DFT results

crystal; system; method; remark; result
amorphous Al2O3 with 7.2 OH per nm²; (tert-butyl)phosphine adsorbed, 1.11 nm² cell; ωB97M-V//r2SCAN+rVV10; "not checked against measurements; one patch of a glass that a learned potential made; the slab has a lower form"; non-dissociative adsorption energy (negative if bound) -0.95 eV
oxidation by aqueous Cl2 of the Si–Si bond in silicon modeled as a Si(SiH3)2(OH)–SiH3 cluster; 3 further explicit waters, etchant at 1 mol/L, one-step oxidation; r2SCAN-D4/SMD//B3LYP-D4; this method missed its lab check; "free energy of the pre-reaction complex with respect to the isolated reactants at 25 °C 17.3 kJ mol⁻¹; Gibbs energy of the transition state relative to the separated reactants (2 Si-Cl bonds form, Si-Si breaks and Cl-Cl breaks, 25 °C) 39.2 kJ/mol; Gibbs energy ΔG of the post-reactive complex relative to the reactants at infinite separation (25 °C) -373.7 kJ mol⁻¹"
a free-standing (100) film of 6 cation layers cut from cubic (Fm-3m) HfO2; bare, held to its symmetry; HSE06 on r2SCAN+rVV10 geometries; "this method missed its lab check; keeps its phase only while its symmetry is held; the k-mesh can miss a band edge"; IP (bulk VBM, average of both sides) 8.86 eV
N on O's site in amorphous In2O3; at an O site originally bonded to In at 2.12 Å, In at 2.12 Å, In at 2.18 Å, In at 2.25 Å; HSE06 (relaxed in HSE06); "a learned potential made the glass; not checked against measurements, and a related check on crystals missed; the RPA puts such levels lower in energy; one site in one model"; (1+/1-) charge transition level below the CBM 0.67 eV
stepped Rh(211) with one Rh atom at a depth of 0.7 Å replaced by C; C relaxes off the site; r2SCAN+rVV10 on rescaled rev-vdW-DF2 geometries; "the same calculation in rev-vdW-DF2 missed its lab check on pure metals; the slab may have a lower magnetic state; metastable, as a structure with a displaced host atom lies lower"; "ΔE for host + CH4(g) → host with C in place of one Rh + 2 H2(g) + Rh(s) 2.61 eV; E_seg (vs. equivalent site 4.5 Å deep, negative when this site is preferred) -1.07 eV"
clean a-InGaZnO4; etch step HF(g) → F (on 1 Zn) + H (on 1 O) (HF splitting its H-F bond, starting over Zn and O), 1.16 nm² cell; ωB97M-V//r2SCAN+rVV10; "not checked against measurements; one patch of a glass that a learned potential made"; "E_ads of the reactant prior to reaction (more negative = stronger binding) -0.54 eV; reaction energy from the separated reactants to the product -1.70 eV; reaction energy of the same dissociation from separated reactants to the lowest-energy product found (bonding may differ from the equation) -1.81 eV"
the coincidence interface of B20 CoSi(001) with O-terminated α-quartz SiO2(0001); matched at 8:7 surface cells, rotated by 0°, SiO2 strained by 2.9% and 1.8%; RPBE; "the same calculation in r2SCAN missed its lab check; an idealized interface; a lower structure may exist; the partner has distorted; the bare oxygen-rich face may have a lower form; the interface was relaxed in a higher electronic state; its electronic or magnetic state is unsure"; "work of adhesion of the interface 3.58 J/m^2; work of separation along the original interface plane, each face keeping its interfacial atoms 4.11 J/m^2"
clean AlAs(110); neutral C atom on As's site, 1.36 nm² cell; r2SCAN+rVV10; "this method missed its lab check; may include the trapping of the dopant's carrier"; "energy change on moving the atom from the sixth layer to the top layer -0.05 eV; E(layer 2) − E(layer 6) -0.31 eV; segregation energy from the 6th to the 3rd atomic layer, negative if favorable 0.06 eV; ΔE_seg (L6 → L4), <0 favourable -0.04 eV"